Q: What does r2SCAN+rVV10 give for CrMnO$_{4}$ (space group Cmcm, No. 63) (remark: not the ground state)?
A: The calculated E$_{gap}$ (HOMO-LUMO) is 0.000 eV.

Task: estimate the r2SCAN+rVV10 result for Sb incorporated on the Ru sublattice in RuAl$_{2}$ (space group I4/mmm, No. 139) (1 of 9 replaced).
Answer: calculated E$_{gap}$ (HOMO-LUMO) 0.000 eV

Task: estimate the DD-r2SCANH result for S incorporated on the Cl sublattice (12-fold site) in Ba$_{2}$SrCl$_{6}$ (space group P-62m, No. 189) (dopant: S, 2.78%).
Answer: calculated E$_{gap}$ (HOMO-LUMO) 3.867 eV, total spin moment m$_{s}$ of the cell 1 Bohr magnetons and highest spin moment of any atom 0.517 Bohr magnetons

Task: estimate the r2SCAN+SOC result for W incorporated on the Al sublattice in Ti$_{4}$AlN$_{3}$ MAX phase (dopant: W, 25%).
Answer: calculated E$_{gap}$ (HOMO-LUMO) 0.000 eV